When the product-side complex on the gas-phase ligand-exchange pathway from WCl5 + Si2H6 to WHCl4 + SiH3SiH2Cl (multiplicity = 2) is calculated with PW6B95-D3(BJ)//ωB97X-D3(BJ) (remark: not checked against measurements; strong spin-orbit coupling is left out), the relative enthalpy ΔH at 298 K (isolated reactants taken as zero) is -25.0 kJ mol⁻¹.
When the reactant complex of the gas-phase abstraction Ir(MeCp)(chd) + H → Ir(cyclo[C(CH2)CHCHCHCH])(chd) + H2 (doublet; chd: 1,3-cyclohexadiene) is calculated with ωB97M-V//ωB97X-D3(BJ) (remark: not checked against measurements), the relative enthalpy ΔH at 298 K (isolated reactants taken as zero) is 3.7 kJ mol⁻¹.
When an intermediate of the gas-phase ligand exchange MoH2Cp2 + Al(CH3)3 → MoH2(CH3)Cp + Al(CH3)2Cp (spin multiplicity 1, containing both the breaking and the forming bonds) is calculated with ωB97M-V//ωB97X-D3(BJ) (remark: not checked against measurements), the relative enthalpy ΔH at 298 K (isolated reactants taken as zero) is 169.5 kJ mol⁻¹.
When the reactant complex of the gas-phase abstraction Ir(acac)(CO)2 + Cl → Ir(CH3C(O)CHC(CH2)O)(CO)2 + HCl (doublet; acac: acetylacetonate) is calculated with ωB97M-V//ωB97X-D3(BJ) (remark: not checked against measurements), the relative enthalpy ΔH at 298 K (isolated reactants taken as zero) is -163.4 kJ mol⁻¹.
When the post-reaction complex for the gas-phase silyl transfer HfF4 + Si2H6 → Hf(SiH3)F3 + SiH3F (singlet spin state) is calculated with r2SCAN-D4//ωB97X-D3(BJ) (remark: not checked against measurements), the relative enthalpy ΔH at 298 K (isolated reactants taken as zero) is 61.2 kJ mol⁻¹.
We ran PW6B95-D3(BJ)//ωB97X-D3(BJ) on the product-side complex on the gas-phase ligand-exchange pathway from Ga(CH3)3 + AlI3 to Ga(CH3)2I + Al(CH3)I2 (singlet spin state) (remark: not checked against measurements) and found that its relative enthalpy ΔH at 298 K (isolated reactants taken as zero) is -136.5 kJ mol⁻¹.
We ran PBE0-D3(BJ)//ωB97X-D3(BJ) on the reactant complex of the gas-phase ligand exchange Ru(C2H5)Cp(CO)2 + AlI3 → RuCpI(CO)2 + Al(C2H5)I2 (singlet spin state) (remark: not checked against measurements) and found that its relative enthalpy ΔH at 298 K (isolated reactants taken as zero) is -61.2 kJ mol⁻¹.
We ran PW6B95-D3(BJ)//ωB97X-D3(BJ) on an intermediate complex in the ligand exchange MoBr4 + Al(CH3)2Cl → MoBr3Cl + Al(CH3)2Br in the gas phase (on the triplet surface, with both reactant-side and product-side bonds) (remark: not checked against measurements) and found that its relative enthalpy ΔH at 298 K (isolated reactants taken as zero) is -75.4 kJ mol⁻¹.